ErCu2In (Fm-3m), (331) surface | r2SCAN | surface energy per unit area: 1.45 J/m2